Calculated properties

According to r2SCAN with semicore states, a Zn atom (bonded to 5 O at 1.93 to 2.20 Å) in amorphous In-Ga-Zn oxide (In:Ga:Zn = 2:3:1) (defect-free, quenched sample 5) (remark: such values missed their lab check; a learned potential made the glass) has a ⁶⁷Zn quadrupole coupling C_Q (eQV_zz/h) of -21.8 MHz.
At the r2SCAN + T-matrix and Boltzmann transport level, Gd on C's site in 4H-SiC [P63mc] (4H polytype, quasi-cubic (k) C site, charge +2, 1 unpaired electron, Gd relaxed off the site, no free-carrier scattering, 1e20 defects/cm³, averaged over directions) (remark: this method missed its lab check on dopants that give free carriers; the defect's scattering is probably a little low; leaves out scattering by the defect's spin or reorientation; may not be converged in the phonon mesh) shows a κL reduction at 300 K of 80 % and an increase in inverse thermal conductivity at 300 K of 9.2 m K/kW.
According to G0W0@ωB97X-D3(BJ)//ωB97X-D3(BJ), gaseous VCl3(OtBu) (name: (tert-butoxo)trichlorovanadium) (remark: not checked against measurements) has an ionization energy of occupied level 19, counted from the highest, degenerate levels grouped of 16.9 eV, an ionization energy of occupied level 20, counted from the highest, degenerate levels grouped of 19.3 eV, an ionization energy of occupied level 21, counted from the highest, degenerate levels grouped of 23.1 eV, an ionization energy of occupied level 22, counted from the highest, degenerate levels grouped of 24.4 eV, an ionization energy of occupied level 23, counted from the highest, degenerate levels grouped of 25.3 eV and an ionization energy of occupied level 24, counted from the highest, degenerate levels grouped of 31.2 eV.
At the r2SCAN+rVV10 level, a free-standing (112) film of 8 cation layers cut from tetragonal (P42/nmc) ZrO2 (indexed on a 3.6 × 3.6 × 5.2 Å cell, with 1 × (3 O replaced by 2 N) on each face per 37 Å² cell) (remark: not checked against measurements; it may have no barrier to the lower form; only metastable) shows an energy relative to the most stable structure found for this film of 22 meV per cation.
At the HSE06 ΔSCF on r2SCAN+rVV10 geometries level, a C atom (in C5HF6O2; bonded to 3 F and C; C-F 1.31 to 1.47 Å, C-C 1.50 Å) of reacted hexafluoroacetylacetone (enol) (split into C5HF6O2 (on Ga and N) and H (on N)) on clean GaN(10-10) (adsorbed at a surface density of 1.01 × 10¹⁴ per cm²) (remark: its lab check passed, but had no case like this; other products may be lower; less sure, as electrons probably drifted into a level that the hole pulls down) shows a C 1s core-level binding energy (CLBE, from the surface's pre-adsorption vacuum level, aligned to one measured peak) of 297.69 eV.
According to PBEsol + Landauer transport, the Mn-doped Σ3 (112)[1-10] symmetric tilt grain boundary of fcc Ir (substitutional solute on the Ir site, 5.52 atoms nm⁻²) (remark: the same calculation in r2SCAN missed its lab check on pure metals' clean boundaries; what a magnetic solute adds depends strongly on the functional; may not be converged) has a RA_↑ of 1.21 fΩ m² and a RA_↓ of 1.79 fΩ m².
At the HSE06 hybrid DFT level, Si on La's site in hexagonal La2O3 [P-3m1] (net spin 0 μB at charge +1 and 1 μB at charge 0) (remark: one charge is never the lowest (negative U); depends on the cell's size; from an extrapolated curve; such barriers missed their lab check, and real ones can be far lower) shows a classical electron capture barrier at charge +1 from the configuration coordinate diagram of 0.05 eV and a Marcus barrier for electron capture in charge state +1 of 0.06 eV.
According to r2SCAN-D4//ωB97X-D3(BJ), the gas-phase dissociative ionization e⁻ + Mo(CO)5(py) → Mo(CO)4(py)⁺ + CO + 2 e⁻ (py: pyridine) (remark: not checked against measurements) has an Eth (thermochemical, 0 K) of 8.94 eV.
At the r2SCAN+rVV10 level, layered hexagonal (held flat) AlN with Sr on 12.5% of the cation sites and Ti on 12.5% of the cation sites (stress-free, one quasi-random Al36Sr6Ti6N48 cell) shows a volume per cation of 22.17 Å3 and a c/a ratio of 1.215.
According to HSE06 on r2SCAN geometries, the recoil ejection of Cl from the surface of aminated monoclinic HfO2(001), with 3.8 bridging NH2 and 3.8 bridging OH per nm², then modified (added HCl: 1.9 per nm²) (Cl sitting 0.96 Å below the top atom, 2-fold coordinated to substrate Hf, kicked straight out along the normal, lateral cell area 1.06 nm², 0 K) (remark: not checked against measurements) has a neutral Cl removal energy at frozen geometry of 5.39 eV.
According to DFT (PBEsol), Si-doped Σ9 (221)[1-10] symmetric tilt grain boundary in bcc W (Γ = 1/0.90 atoms/nm²) (remark: only its sign in r2SCAN was checked against measurements) has a Rice-Wang embrittlement energy per solute atom, signed negative for embrittlers and positive for cohesion enhancers, solute not redistributed after cleavage of 0.40 eV.
At the r2SCAN+rVV10 level, the removal of one surface atom as AuF(g) on gold (100) surface, bare before adsorption, with 11.9 × 10¹⁴ F atoms/cm² adsorbed (periodic surface cell, 1.34 nm² in area) (remark: not checked against measurements; a rebuilt layer, which a real surface needn't reach; an upper bound) shows a removal energy of the most easily removed site found, with surface species providing any ligands of 3.25 eV.